Simulation summary

formula & symmetry & system & expt. & method & remark & result \\
\hline
B2 AlCo & - & +3.6% [110]/[001] shear strain & - & PBEsol & - & electronic DOS in a window of about ±0.2 eV centered on the Fermi energy 0.483 states/eV per atom; mean magnitude of the group velocity on the Fermi surface 3.072 10⁵ m/s; strain energy 6.989 meV/atom; shear stress 5.523 GPa \\
cubic Co$_2$Si & Fm$\bar{3}$m, cubic & - & - & MS-B86bl & - & electronic DOS in a window of about ±0.2 eV centered on the Fermi energy 1.226 states/eV per atom; mean magnitude of the group velocity on the Fermi surface 3.520 10⁵ m/s; largest on-site spin moment 0.001 Bohr magnetons \\
cubic WV & Fd$\bar{3}$m, cubic & - & - & PET-OMAD-S (machine-learned potential) & without LO-TO splitting & highest phonon wavenumber at q = 0 (without LO–TO splitting) 288 cm-1 \\
3R-WS$_2$ & R3m, rhombohedral & external pressure of 1.5 GPa & WS2 (3R, R3m) at ambient pressure: smallest direct gap = 2.06 eV (77 K, A exciton transition energy, exciton binding not added) & HSEsol & - & calculated E$_g$^dir 2.361 eV \\
tetragonal HfCo$_2$Si$_2$ & I4/mmm, tetragonal & - & - & HISS & - & atomic volume 12.8 Å³/atom \\
orthorhombic Co$_2$Mo & Cmcm, orthorhombic & - & - & HSE06 & without LO-TO splitting & highest phonon wavenumber at q = 0 (without LO–TO splitting) 296 cm-1 \\
orthorhombic CdPt$_3$ & Cmmm, orthorhombic & - & - & rev-vdW-DF2 & - & atomic volume 16.1 Å³/atom \\
3R-MoSSe & R3m, rhombohedral & external pressure of 2 GPa & - & GFN1-xTB (tight binding) & doubtful: it relaxed to a cell whose proportions differ from the given one's by over 8% & calculated E$_g$^dir 1.391 eV \\
orthorhombic PtNa$_2$Se$_2$ & Cmc2$_1$, orthorhombic & ε_[010] = -1.2%, uniaxial & - & HSE06 & - & calculated VBM–CBM gap 1.82 eV \\
tetragonal Ga$_3$Ir$_4$Ge & P4/mmm, tetragonal & using the Co$_4$Ga$_3$Ge cell parameters & - & HSE06 & - & electronic DOS in a window of about ±0.2 eV centered on the Fermi energy 0.416 states/eV per atom \\
tetragonal ZnYMgCa & P4mm, tetragonal & - & - & SOGGA & - & mean magnitude of the group velocity on the Fermi surface 2.937 10⁵ m/s \\
tetragonal BiBa$_2$K$_2$Sb & P$\bar{4}$m2, tetragonal & -2.25% equibiaxial strain in (100), other strain components zero & - & r2SCAN & - & average nearest-neighbour interatomic distance 3.528 angstrom; shortest Sb–neighbor distance in the first coordination shell 3.512 angstrom; longest center-to-vertex distance in the Sb coordination polyhedron 3.551 angstrom \\